First-principles data

Within OFR2, AlB2-type Zn2Sc (biaxial ε∥ = -2%, (0001) plane) is found to have a near-Fermi-level density of states (DOS, window half-width ≈ 0.2 eV) of 0.593 states/eV per atom, a ⟨vF⟩ of 5.107 10⁵ m/s, an E_strain of 9.417 meV atom⁻¹ and an average in-plane stress (tensile positive) of -4.666 GPa.
Ta5Mo3 (space group P4/mmm) was studied in r2SCAN, where its intrinsic resistivity at 300 K equals 11.7 μΩ·cm.
RhCoCs2S4 (space group Imm2) was studied in HSE06 (remark: doubtful: the cell and its end members may not have kept one structure), where its ΔH_mix relative to CsCoS2 (Immm) and CsRhS2 (Immm) equals 35.75 meV atom⁻¹.
Cs3FrBr4 (space group Cmmm) was studied in PBEsol, where its lowest optical phonon frequency at Γ (imaginary shown as negative) equals 22.65 cm^-1, its relative permittivity εr (electronic contribution, averaged over directions) equals 2.681 and its directionally averaged long-wavelength refractive index equals 1.637.
Within r2SCAN, Ga2MgGeN4 (space group I-42m) is found to have a conduction-band effective mass of 0.21 mₑ.
Within HSE06, NbTaTiC3 (space group P4mm) is found to have a mean atomic volume of 10.7 A^3/atom.
Cd2Zn4SeS5 (space group P1) (+1% uniaxial strain along [001]) was studied in r2SCAN, where its mean atomic volume equals 21.9 A^3/atom.
Within EAM (force field), Ni3Co (space group R-3m) (remark: without LO-TO splitting) is found to have a maximum zone-center phonon frequency (no LO-TO splitting) of 320 cm^-1.
MgAu2F8 (space group C2/m) was studied in r2SCAN+D3(BJ) (remark: doubtful), where its conduction-band effective mass equals 1.22 mₑ.
ZrPdGa (space group P-6m2) was studied in PBEsol, where its K0 equals 142 GPa.
AlHgTeI (space group P3m1) was studied in BEEF-vdW, where its formation enthalpy equals -0.49 eV per atom.
Experimentally, unstrained C (diamond, Fd-3m) has a highest zone-centre phonon of 1332 cm⁻¹ (single crystal, T2g, Raman). Within PBEsol, diamond (carbon) (+3% (110) biaxial strain, out-of-plane dimension fixed) (remark: without LO-TO splitting) is found to have a maximum zone-center phonon frequency (no LO-TO splitting) of 1273 cm^-1.